We ran r2SCAN+rVV10 on monoclinic P21/c Hf<sub>0.5</sub>Zr<sub>0.5</sub>O<sub>2</sub> with 6.25% cation-site Gd doping and 1.56% of O sites vacant for charge compensation (clamped to the polar phase's (001) plane at -1% biaxial strain, in its own lowest orientation, one quasi-random Hf15Zr15Gd2O63 cell) and found that its crystal density is 8.063 g/cm3 and its effective IR-active phonon frequency is 354 cm⁻¹.
We ran r2SCAN+rVV10 on polar orthorhombic (Pca21) Hf<sub>0.5</sub>Zr<sub>0.5</sub>O<sub>2</sub> with B on 6.25% of the cation sites and compensating vacancies on 1.56% of the O sites (stress-free, one quasi-random Hf15Zr15B2O63 cell) and found that its crystal density is 7.865 g/cm3 and its effective IR-active phonon frequency is 308 cm⁻¹.
When polar orthorhombic (Pca2_1) HfO<sub>2</sub>, La on 6.25% of cation sites, Y on 6.25% of cation sites, compensating O vacancies on 3.12% of O sites (stress-free, one quasi-random Hf28La2Y2O62 cell) is calculated with r2SCAN+rVV10, the crystal density is 9.787 g/cm3 and the effective IR-active phonon frequency is 281 cm⁻¹.
When monoclinic P21/c ZrO<sub>2</sub> doped with 6.25% Ti on the cation sites (clamped to the polar phase's (001) plane at 0% biaxial strain, in its own lowest orientation, one quasi-random Zr30Ti2O64 cell) is calculated with r2SCAN+rVV10, the crystal density is 5.809 g/cm3 and the effective IR-active phonon frequency is 341 cm⁻¹.
When monoclinic (P21/c) Hf0.5Zr0.5O2 with Si on 6.25% of the cation sites (clamped to the polar phase's (001) plane at +1% biaxial strain, in its own lowest orientation, one quasi-random Hf15Zr15Si2O64 cell) is calculated with r2SCAN+rVV10, the crystal density is 7.738 g/cm3 and the effective IR-active phonon frequency is 353 cm⁻¹.
We ran r2SCAN+rVV10 on wurtzite ZnO doped with 16.7% Be on the cation sites (stress-free, one quasi-random Zn40Be8O48 cell) and found that its crystal density is 5.571 g/cm3, its ω<sub>eff</sub>,⊥ of the polar phonons (⊥ c) is 438 cm⁻¹ and its ω<sub>eff</sub>,∥ of the polar phonons (∥ c) is 416 cm⁻¹.
When randomly placed Cu atoms on Al sites in Cu3Al (Pmmn) (6.2 per 100 lattice sites, or 25% of the Al sites) is calculated with DFT-PBEsol, the crystal density is 7.99 g/cm3 and the ΔV/V<sub>0</sub> vs. the defect-free crystal with equal site count (uncertainty ≥ 0.5 percentage points) is -1.1 %.
When wurtzite ZnO with Na on 8.33% of the cation sites and Ga on 8.33% of the cation sites (stress-free, one quasi-random Zn40Na4Ga4O48 cell) is calculated with r2SCAN+rVV10, the crystal density is 5.453 g/cm3, the ω<sub>eff</sub>,⊥ of the polar phonons (⊥ c) is 390 cm⁻¹ and the ω<sub>eff</sub>,∥ of the polar phonons (∥ c) is 362 cm⁻¹.
We ran rev-vdW-DF2 on solid Zr(C4H14NSi2)(OiPr)(C5H5)2 (C4H14NSi2 has SMILES C[SiH](C)[N-][SiH](C)C) (molecular crystal, space group P21/c, 4 formula units per primitive cell, an ordered model of a disordered crystal) and found that its ρ<sub>calc</sub> is 1.357 g/cm3 and its lattice repeat distance along the unique axis is 15.578 Å.
We ran r2SCAN+rVV10 on wz-AlN:Mg,Sn with 16.7% Mg and 16.7% Sn as percentages of all cation sites (stress-free, one quasi-random Al32Mg8Sn8N48 cell) and found that its crystal density is 4.053 g/cm3, its ω<sub>eff</sub>,⊥ of the polar phonons (⊥ c) is 599 cm⁻¹ and its ω<sub>eff</sub>,∥ of the polar phonons (∥ c) is 549 cm⁻¹.
We ran rev-vdW-DF2 on solid Mo(C6H9N2O)2O2 (C6H9N2O has SMILES CC(C)([O-])n1cccn1) (molecular crystal, space group Cc, 2 formula units per primitive cell) and found that its ρ<sub>calc</sub> is 1.670 g/cm3 and its lattice repeat distance along the unique axis is 7.528 Å.
When monoclinic (P21/c) Hf0.5Zr0.5O2 with La on 12.5% of the cation sites and compensating vacancies on 3.12% of the O sites (stress-free, one quasi-random Hf14Zr14La4O62 cell) is calculated with r2SCAN+rVV10, the crystal density is 7.670 g/cm3 and the effective IR-active phonon frequency is 320 cm⁻¹.
When carbon atoms inserted at random interstitial positions in molybdenum (Mo) (Im-3m) (3.0 per 100 lattice sites) is calculated with DFT-PBEsol, the crystal density is 10.3 g/cm3 and the ΔV/V<sub>0</sub> vs. the defect-free crystal with equal site count (uncertainty ≥ 0.5 percentage points) is 1.6 %.
We ran r2SCAN+rVV10 on t-phase ZrO<sub>2</sub> (space group P42/nmc) with 12.5 cation% Ti (clamped to the polar phase's (111) plane at 0% biaxial strain, in its own lowest orientation, one quasi-random Zr28Ti4O64 cell) (remark: the tetragonal cell is distorted, and is tetragonal only on average) and found that its crystal density is 5.831 g/cm3 and its effective IR-active phonon frequency is 215 cm⁻¹.
When monoclinic (P21/c) HfO2 with Al on 6.25% of the cation sites, compensating vacancies on 1.56% of the O sites and uncompensated vacancies on 3.12% of the O sites (stress-free, one quasi-random Hf30Al2O61 cell) is calculated with r2SCAN+rVV10, the crystal density is 9.787 g/cm3 and the effective IR-active phonon frequency is 351 cm⁻¹.
When tetragonal (P42/nmc) ZrO2 with Ba on 3.12% of the cation sites and compensating vacancies on 1.56% of the O sites (clamped to the polar phase's (111) plane at +1% biaxial strain, in its own lowest orientation, one quasi-random Zr31BaO63 cell) is calculated with r2SCAN+rVV10 (remark: the tetragonal cell is distorted, and is tetragonal only on average), the crystal density is 6.015 g/cm3 and the effective IR-active phonon frequency is 255 cm⁻¹.
When random substitution of aluminum by hafnium in HfAl<sub>3</sub> (I4/mmm) (D022 structure, 6.2 per 100 lattice sites, or 8% of the Al sites) is calculated with DFT-PBEsol, the crystal density is 7.09 g/cm3 and the ΔV/V<sub>0</sub> vs. the defect-free crystal with equal site count (uncertainty ≥ 0.5 percentage points) is 2.8 %.
We ran rev-vdW-DF2 on solid Sn3(Me)6S3 (molecular crystal, space group P43212, 4 formula units per primitive cell) and found that its ρ<sub>calc</sub> is 2.380 g/cm3, its lattice constant a is 9.488 Å and its lattice constant c is 16.818 Å.
When wurtzite GaN doped with 41.7% In on the cation sites (stress-free, one quasi-random Ga28In20N48 cell) is calculated with r2SCAN+rVV10, the crystal density is 6.591 g/cm3, the ω<sub>eff</sub>,⊥ of the polar phonons (⊥ c) is 508 cm⁻¹ and the ω<sub>eff</sub>,∥ of the polar phonons (∥ c) is 488 cm⁻¹.
When P42/nmc HfO<sub>2</sub> containing 6.25 cation% Gd, 3.12 cation% Si and compensating vacancies on 1.56% of O sites (stress-free, one quasi-random Hf29Gd2SiO63 cell) is calculated with r2SCAN+rVV10 (remark: the tetragonal cell is distorted, and is tetragonal only on average; the atoms moved further after the cell was relaxed, which leaves some stress), the crystal density is 10.217 g/cm3.
We ran r2SCAN+rVV10 on wurtzite AlN doped with 33.3% Y on the cation sites ((0001) film at +3% biaxial strain, one quasi-random Al32Y16N48 cell) and found that its crystal density is 3.976 g/cm3, its ω<sub>eff</sub>,⊥ of the polar phonons (⊥ c) is 499 cm⁻¹ and its ω<sub>eff</sub>,∥ of the polar phonons (∥ c) is 415 cm⁻¹.
We ran DFT-PBEsol on randomly placed interstitial N atoms in RuAl (Pm-3m) (11.8 per 100 lattice sites) and found that its crystal density is 7.77 g/cm3 and its ΔV/V<sub>0</sub> vs. the defect-free crystal with equal site count (uncertainty ≥ 0.5 percentage points) is 6.4 %.
We ran r2SCAN+rVV10 on wz-AlN:Be,Ge with 25% Be and 25% Ge as percentages of all cation sites (stress-free, one quasi-random Al24Be12Ge12N48 cell) and found that its crystal density is 4.034 g/cm3, its ω<sub>eff</sub>,⊥ of the polar phonons (⊥ c) is 619 cm⁻¹ and its ω<sub>eff</sub>,∥ of the polar phonons (∥ c) is 594 cm⁻¹.
When wz-AlN:Zn,Hf with 16.7% Zn and 16.7% Hf as percentages of all cation sites ((0001) film at +1% biaxial strain, one quasi-random Al32Zn8Hf8N48 cell) is calculated with r2SCAN+rVV10, the crystal density is 5.283 g/cm3, the ω<sub>eff</sub>,⊥ of the polar phonons (⊥ c) is 580 cm⁻¹ and the ω<sub>eff</sub>,∥ of the polar phonons (∥ c) is 466 cm⁻¹.